{"compound": "amorphous In-Ga oxide (In:Ga = 1:5)", "system": "Ga atom (bonded to 4 O; 2.88 Å from the defect) at interstitial H (charge -1; as H on metal; nearest metals Ga at 1.5 Å, Ga at 2.7 Å, Ga at 2.9 Å, In at 3.2 Å and Ga at 3.3 Å)", "method": "LAK on r2SCAN geometries", "remark": "such values missed their lab check; a learned potential made the glass; usually not the lowest form at this charge; includes a lasting rearrangement of the glass", "⁷¹Ga C_Q [MHz]": -16.6}
{"compound": "hydroxylated m-HfO2(-111) surface with terminal OH, bridging OH and H2O coverages of 2.3, 2.3 and 2.3 nm⁻²", "system": "surface Hf atom (bonded to 6 O, and to N of the adsorbate; 1.9 Å below the adsorbate-free surface's top heavy atom) beside reacted Hf(NEtMe)4 (turned into C12H33HfN4 (with H from the slab, on Hf and O)), coverage 0.76 × 10¹⁴ cm⁻²", "method": "r2SCAN+rVV10", "remark": "other products may be lower", "shortest Hf–O bond length [Å]": 2.04, "maximum Hf–O bond length [Å]": 2.22, "bond length between surface Hf and adsorbate N [Å]": 2.53}
{"compound": "a-In–Ga–Zn–O with cation ratio In:Ga:Zn = 1:3:6", "system": "O atom (neighbours Zn at 1.97 Å (which has 4 O), Ga at 2.02 Å (5 O), Zn at 2.10 Å (5 O), In at 2.16 Å (6 O)), no defects, quench #5, broadening = 1 eV, energy calibrated to expt. ZnO peak", "method": "r2SCAN with half a core hole", "remark": "such values missed their lab check; a learned potential made the glass", "X-ray absorption onset E_onset at the O K edge (0.25 Mb criterion) [eV]": 531.54, "spectral centroid Ec of the oxygen K-edge absorption in the range 528 to 548 eV [eV]": 538.94, "energy position of peak 1 of 2 in the O K-edge X-ray absorption near-edge structure [eV]": 534.5, "O K-edge XAS peak position (peak 2 of 2) [eV]": 539.9}
{"compound": "AlH3(N(CH3)3) adsorbed on Al-terminated Al3Ti(110) precovered with 17.9 Ti per nm²", "system": "slab area 1.4 × 10⁻¹⁴ cm² per cell", "method": "rev-vdW-DF2", "remark": "the program warned about an electronic state; an adsorbed state may be short-lived; it may split as it lands", "ΔΦ_ads [eV]": -0.67, "largest harmonic frequency of the adsorbed species [cm-1]": 3044}
{"compound": "cubic TiC", "space_group": "Fm-3m", "system": "calcium diffusing by the vacancy mechanism, on the Ti sublattice, in a pair with one Ti vacancy", "method": "PBEsol on r2SCAN geometries", "remark": "the same calculation in r2SCAN missed its lab check; an upper bound; a lower path may be missing", "Ea for diffusion at constant cv [eV]": 2.81}
{"compound": "Ag-decorated Σ3(111)/[1-10] coherent twin GB in fcc-Rh", "system": "substitutional (Rh replaced), solute loading 5.33 atoms per nm²", "method": "r2SCAN + Landauer transport", "remark": "this method missed its lab check on pure metals' clean boundaries; may not be converged", "solute-induced increase in specific grain boundary resistance [fΩ m²]": 0.238, "RA [fΩ m²]": 0.312, "R̄ [%]": 40.8, "areal Landauer conductance [×10¹⁵ S/m²]": 1.310}
{"compound": "4H-SiC", "system": "vacancy–sulfur defect pair (V_Si–S_C), 4H polytype, charge 0, spin 1, on the hexagonal site of C and the hexagonal site of Si, about Cs symmetry, nucleus: Si with 4 C at 1.82 to 1.92 Å, 3.69 Å from the atom with the most spin, mean of 2 alike", "method": "r2SCAN on HSE06 geometries", "remark": "the isotropic part lacks core polarization", "²⁹Si Fermi contact term [MHz]": 9.83, "A_dip(²⁹Si) (A∥ = A_iso + 2A_dip) [MHz]": -0.46}
{"compound": "As_Al near the interface of Al2O3-capped, cation-terminated In0.5Ga0.5As(001)", "system": "1.5 Å into the amorphous Al2O3 from interface 1, the upper cation-terminated (001) face of In0.5Ga0.5As against Al2O3, at a site bonded to 4 O", "method": "r²SCAN", "remark": "one site in one model; shallow levels aren't counted", "stable charge state across the In0.5Ga0.5As band gap [e]": 0.00}
{"compound": "reactant complex of the gas-phase protolysis Ir(acac)(cod) + (CH3)2NNH2 → Ir(CH3N(CH3)NH)(cod) + Hacac", "system": "singlet; Hacac: acetylacetone (enol), acac: acetylacetonate, cod: 1,5-cyclooctadiene", "method": "r2SCAN-D4//ωB97X-D3(BJ)", "remark": "not checked against measurements", "enthalpy minus the summed enthalpies of the isolated reactants, all at 298 K [kJ mol⁻¹]": -21.2}
{"compound": "amorphous Ga2O3", "system": "O vacancy with one H 2.9 Å away (charge 0; as H on metal; the missing O was bonded to 3 Ga; the metals nearest to the vacant site are Ga at 1.4 Å, Ga at 1.8 Å, Ga at 2.6 Å, Ga at 3.4 Å and Ga at 3.5 Å)", "method": "HSE06", "remark": "not checked against measurements; a learned potential made the glass", "relative energy referenced to the average of the two adjacent charge states (if positive, not stable at any Fermi level) [eV]": 1.21}
{"compound": "Ag at the (11-22)[1-100] symmetric tilt boundary in hexagonal close-packed Ru", "system": "substitutional (Ru replaced), solute loading 1.06 atoms per nm²", "method": "r²SCAN", "nearest-neighbour Ag–Ru spacing (minimum) [Å]": 2.67, "Ag solute Bader net charge [e]": -0.11, "additional expansion perpendicular to the boundary plane vs. the clean boundary [Å]": 0.02}
{"compound": "densified SiO2 glass", "system": "reaction Si-O + H2 → Si-H + H-O of one molecule with one Si-O bond, reactant complex, one 1.65 Å Si–O bond chosen for a low-energy product, attacked Si bonded to 4 O, leaving O bonded to 2 Si at 124° to the reacting bond", "method": "r2SCAN+rVV10", "remark": "the glass is a bond-switching model", "Bader charge on the attacked Si atom [e]": 3.25, "Bader charge q(O) of the leaving atom [e]": -1.63, "Bader charge of the molecule-derived attacking H [e]": 0.00, "AIM charge on the hydrogen atom being transferred [e]": 0.00}
{"compound": "theta-Al2O3", "space_group": "C2/m", "system": "vacancy of O next to a vacancy of O, charge -1, spin 1/2, on the O site with 3 Al at a mean 1.83 Å and the O site with 3 Al at a mean 1.79 Å, about C1 symmetry, nucleus: O with 4 Al at 1.79 to 2.07 Å, 2.07 Å from the atom with the most spin", "method": "HSE06", "¹⁷O A-tensor eigenvalue of smallest magnitude [MHz]": -31.9, "¹⁷O A-tensor eigenvalue of intermediate magnitude [MHz]": -32.3, "¹⁷O principal hyperfine coupling constant (largest in magnitude) [MHz]": -45.7, "core spin-polarisation contribution to A_iso(¹⁷O) [MHz]": 2.93}
{"compound": "gas-phase ligand exchange Co(tmeda)Cl2 + SiH3N(CH3)2 → Co(N(CH3)2)(tmeda)Cl + SiH3Cl", "system": "tmeda: tetramethylethylenediamine", "method": "ωB97X-D3(BJ)", "r(Co–N) for the bond formed in the first product [Å]": 1.86, "MBO of the newly formed Co–N bond in product 1": 0.87, "Hirshfeld atomic charge of cobalt in product 1 [e]": 0.25, "length of the newly formed Si–Cl bond in the second product [Å]": 2.05, "Mayer bond order of the new Si-Cl bond in the second product": 1.13, "Hirshfeld charge of the silicon atom in the second product [e]": 0.34}
{"compound": "Si2N2O", "space_group": "Cmc21", "system": "(100) surface, sinoite structure, axes c < b < a, 17.8 Å slab, a cut that shares one atomic plane's atoms between the two sides, with O outermost on both sides, reconstructed in a cell of 7.33 × 7.33 Å at 97°, on one of the slab's two faces, for the Si atom 1.10 Å below the outermost atom", "method": "r²SCAN", "remark": "may depend on the slab's thickness; the clean faces are a reconstruction, which may need heat to form; the slab may have begun to change phase, so it may depend on the thickness", "q_Bader [e]": 3.09, "nearest Si–O separation [Å]": 1.707}
{"compound": "amorphous In-Ga-Zn oxide (In:Ga:Zn = 2:1:2)", "system": "Zn atom (neighbours O at 1.92, 1.96 and 1.97 Å; H at 1.87 Å; nearest metal In at 2.96 Å; 1.87 Å from the defect) at an O vacancy holding one H (charge +1; as H on metal; the missing O was bonded to 2 In and 1 Zn; nearest metals In at 2.0 Å, Zn at 2.1 Å, In at 2.1 Å, Zn at 2.9 Å and Ga at 3.6 Å)", "method": "LAK ΔSCF on r2SCAN geometries", "remark": "not checked against measurements; a learned potential made the glass; without the cell's charged background, about 0.2 eV higher per unit of positive charge", "Zn 2p core-level binding energy shift relative to the Zn average in the defect-free film [eV]": 0.68}
{"compound": "2×1-reconstructed Si(100) slab with both atoms of every dimer singly H-terminated", "system": "surface Si atom (bonded to 3 Si, and to Co of the adsorbate; level with the adsorbate-free surface's top heavy atom) beside the adsorbed product of the step Si-H* + CoCp(CO)2 → Si-Co(CO)2* + CpH, coverage 0.85 × 10¹⁴ cm⁻²", "method": "r2SCAN ΔSCF on r2SCAN+rVV10 geometries", "remark": "its lab check passed, but had no case like this; the product may have lower forms", "Si 2p3/2 binding energy (referenced to the vacuum level of the adsorbate-free surface, calibrated to one measured line) [eV]": 104.06, "Si 2p3/2 binding energy shift relative to the substrate peak [eV]": 0.21, "initial-state contribution to the Si 2p3/2 core-level shift relative to the substrate peak [eV]": 0.33, "Si 2p3/2 XPS shift due to final-state effects, measured from the substrate's own peak [eV]": -0.12}
{"compound": "trigonal V2N", "space_group": "P-31m", "system": "vanadium-site molybdenum (Mo_V), element-rich limits at μi = μi(pure element) or where a vacancy formation energy reaches zero, other compounds neglected", "method": "optB86b-vdW on r2SCAN geometries", "remark": "not checked against measurements", "Mo impurity formation energy in the V-rich limit, referenced to bulk Mo [eV]": 1.09, "Mo impurity formation energy in the N-rich limit, referenced to bulk Mo [eV]": -0.55}
{"compound": "hydroxylated anatase TiO2(001), with 4.7 terminal OH per nm²", "system": "surface Ti atom (bonded to 5 O, and to O of the adsorbate; 1.5 Å below the adsorbate-free surface's top heavy atom) beside the adsorbed product of the step O-H* + Ti(OEt)4 → O-Ti(OEt)3* + EtOH, coverage 0.78 per nm²", "method": "r2SCAN ΔSCF on r2SCAN+rVV10 geometries", "remark": "its lab check passed, but had no case like this; the real surface's full reconstruction is left out; the product may have lower forms; less sure for a transition metal in a compound", "Ti 2p3/2 binding energy shift relative to the substrate peak [eV]": -0.15, "initial-state contribution to the Ti 2p3/2 core-level shift relative to the substrate peak [eV]": -0.20, "Ti 2p3/2 XPS shift due to final-state effects, measured from the substrate's own peak [eV]": 0.05}
{"compound": "water attack on cluster-modeled SiGe (Si(OH)F2-GeH3) with Si-Ge bond rupture in aqueous solution", "system": "associative reaction in pure water with 3 more waters included explicitly", "method": "ωB97M-V/C-PCM//B3LYP-D4", "remark": "this method missed its lab check; ωB97M-V's barriers for Ge and SiGe are far above those from measured etch rates", "effective activation Gibbs energy at 25 °C (maximum rise above the lowest preceding minimum, reactants included) [kJ mol⁻¹]": 77.8, "log10 of the Eyring rate constant per bond (s⁻¹) in pure water at 25 °C": -0.8}
{"compound": "dissociative electron attachment to gas-phase BCl2(NiPr2) yielding Cl⁻ and BCl(NiPr2)", "method": "B2GP-PLYP-D3(BJ)//ωB97X-D3(BJ)", "remark": "not checked against measurements", "thermochemical onset at 0 K [eV]": 1.48}
{"compound": "fluorinated monoclinic ZrO2(-111), with 18.0 F per nm²", "system": "reaction ZrI2* + F* + HI(g) → ZrI3* + HF(g) at a top Zr atom (originally bonded to 6 F; already out on the surface, 6.4 Å from its lattice site), in a rebuilt form of the surface, 1.33 nm² cell", "method": "RPBE//r2SCAN+rVV10", "remark": "not checked against measurements; a state may be metastable; the surface has many rebuilt forms, and lower ones may exist; the surface is metastable, as it has a lower form", "ΔE_rxn for the ligand-uptake step [eV]": 0.54}
{"compound": "solid Mo(C9H14N2)(CO)5 (C9H14N2 has SMILES C=CCN1[C-]=[N+](CC=C)CC1)", "system": "molecular crystal, space group P21/c, 4 formula units per primitive cell, hypothetical packing copied from the W analogue", "method": "rev-vdW-DF2", "density ρ [g/cm3]": 1.638, "lattice parameter (unique axis) [Å]": 10.651, "lowest optic mode frequency at the Brillouin-zone centre [cm-1]": 27}
{"compound": "supported In_4 cluster on bare TaC(100)", "system": "lowest-energy structure lying parallel to the surface", "method": "r2SCAN+rVV10", "d_min(In-In) in the cluster [Å]": 3.20, "d_min to surface C [Å]": 2.40, "total Bader charge of the cluster [e]": 0.45, "net spin magnetization of the cluster by Hirshfeld partitioning [μ_B]": 0.0, "adhesion energy relative to the free cluster frozen in its supported geometry (positive = bound) [eV]": 6.61}
{"compound": "gas-phase formation of Mo(CH2CHCH2)3(CH3) and Al(CH2CHCH2)(CH3)2 from Mo(CH2CHCH2)4 and Al(CH3)3 via ligand exchange", "method": "ωB97X-D3(BJ)", "Mo–C interatomic distance for the bond that reacts in the first reactant [Å]": 2.29, "MBO(Mo–C) for the reacting bond in the first reactant": 1.93, "Hirshfeld charge of Mo in the first reactant [e]": 0.48, "length of the aluminum–carbon bond that reacts in the second reactant [Å]": 1.96, "Al–C Mayer bond order in the second reactant (reacting bond)": 1.05, "Al Hirshfeld charge (reactant 2) [e]": 0.59}
{"compound": "tetragonal Al3Nb", "space_group": "I4/mmm", "system": "sulfur interstitial defect (S_i), P_H2S = P_H2 = 1 bar, solid solution only, compounds not considered", "method": "r2SCAN+rVV10 on rescaled r2SCAN geometries", "remark": "not checked against measurements", "log₁₀ solubility of S (S/host atomic ratio) at 100 °C": -55.7, "log₁₀ solubility of S (S/host atomic ratio) at 400 °C": -32.2, "log₁₀ solubility of S (S/host atomic ratio) at 800 °C": -21.1}
{"compound": "Si3Ge (P-4m2) with C on 1.04% of the Si sites (3.8×10²⁰ cm⁻³)", "system": "ordered alloy, periodic array of neutral dopants, site beside 4 Si, at the undoped r2SCAN lattice, site symmetry -42m, no spin-orbit coupling", "method": "r²SCAN", "remark": "not checked against measurements; another form is close in energy, and other methods may prefer it", "relative conduction band velocity at EF assuming one electron per dopant (doped over undoped, with the dopant-array band-folding correction)": 1.02, "spectral weight of the unfolded conduction band at the level corresponding to one electron per dopant [%]": 96, "projection of the conduction band onto C atoms at the Fermi energy for one electron per dopant atom [%]": 0.1, "projection of the pristine host conduction band onto the atom the dopant replaces, at the Fermi energy assuming one electron per dopant [%]": 0.3}
{"compound": "a-InGaO (In:Ga = 3:1)", "system": "O atom (bonded to 2 In and 1 Ga; 3.16 Å from the defect) at interstitial H (charge -1; as H on metal; nearest metals In at 1.8 Å, In at 2.3 Å, Ga at 2.4 Å, Ga at 2.6 Å and Ga at 2.9 Å)", "method": "r²SCAN", "remark": "such values missed their lab check; a learned potential made the glass; it may ionize in a larger cell; usually not the lowest form at this charge", "NQCC C_Q for ¹⁷O [MHz]": 4.71, "quadrupolar asymmetry": 0.65}
{"compound": "gaseous Rh(O)H2", "system": "name: dihydridooxorhodium", "method": "G0W0@ωB97X-D3(BJ)//ωB97X-D3(BJ)", "remark": "not checked against measurements", "electron binding energy of occupied level 7, numbered downward from the highest with degenerate levels taken together [eV]": 12.6, "electron binding energy of occupied level 8, numbered downward from the highest with degenerate levels taken together [eV]": 12.8, "electron binding energy of occupied level 9, numbered downward from the highest with degenerate levels taken together [eV]": 13.2, "electron binding energy of occupied level 10, numbered downward from the highest with degenerate levels taken together [eV]": 14.1, "electron binding energy of occupied level 11, numbered downward from the highest with degenerate levels taken together [eV]": 14.2, "electron binding energy of occupied level 12, numbered downward from the highest with degenerate levels taken together [eV]": 14.5}
{"compound": "atomic N adsorbed on GaAs(100)-(2×2), ending in As-S pairs", "system": "coverage of 0.78 × 10¹⁴ cm⁻²", "method": "r2SCAN+rVV10", "d_min(N_ads-Ga_surf) [Å]": 1.96, "d_min(N_ads-As_surf) [Å]": 1.80}
{"compound": "bond scission of adsorbed OCCH2CC(O)O that gives CCH2CC(O)O* and O* on iridium (100)", "method": "rev-vdW-DF2", "remark": "this method missed its lab check", "activation energy (Ea) relative to the adsorbed reactant state [eV]": 1.02}
{"compound": "a-GaZnO (Ga:Zn = 2:1)", "system": "Ga atom (bonded to 4 O; 3.66 Å from the defect) at an O vacancy (charge +2; the missing O was bonded to 3 Ga; nearest metals Ga at 2.7 Å, Ga at 2.7 Å, Ga at 3.3 Å, Zn at 3.3 Å and Ga at 3.3 Å)", "method": "r²SCAN", "remark": "not checked against measurements; a learned potential made the glass; without the cell's charged background, about 0.2 eV higher per unit of positive charge; with the core hole its sign may differ", "Ga 1s binding energy shift without final-state effects, relative to the Ga average in the defect-free film [eV]": 0.20, "defect-induced initial-state shift in the Ga 1s binding energy of the same atom [eV]": 0.12}